Simulation summary

r2SCAN+rVV10 run on HfO2 + 3.12 at.% Be (cation basis), orthorhombic Pbca, antipolar, with 1.56% of O sites empty to balance the dopant charge, in-plane lattice fixed to the polar phase's (001) plane at +2% biaxial strain, most stable orientation of this phase, one Hf31BeO63 special quasirandom structure finished: mean Bader charge of Be = 1.76 e, mean Bader charge of Hf = 2.73 e, mean Bader charge of O = -1.37 e